{"compound": "non-crystalline InGaZnO4", "system": "Ga atom (bonded to 5 O; 2.99 Å from the defect) at an O vacancy holding two H (charge 0; as two H on metals; the missing O was bonded to 2 In, 1 Ga and 1 Zn; nearest metals Ga at 2.1 Å, In at 2.2 Å, Zn at 2.3 Å, In at 2.5 Å and Zn at 3.2 Å)", "method": "r2SCAN", "remark": "such values missed their lab check; a learned potential made the glass", "quadrupole coupling C_Q of ⁷¹Ga [MHz]": -17.2, "field-gradient asymmetry η": 0.22}